1. hydroxylated monoclinic HfO2(001) surface (7.6 bridging OH/nm²), N atom (in C8H25N4Sn; bonded to 2 C and Sn; accepting an H bond from O) of reacted Sn(NMe2)4 (turned into C8H25N4Sn (with H from the slab, on Hf and O)), coverage 0.95 per nm²: r2SCAN+rVV10 (remark: other products may be lower) shortest N–C bond length 1.45 Å, maximum bond distance r_max(N–C) 1.46 Å, bond length d(N-Sn) 2.10 Å, H-to-acceptor distance in the hydrogen bond received from oxygen 1.95 Å, height z (z = 0 at the top heavy atom of the adsorbate-free surface) 2.5 Å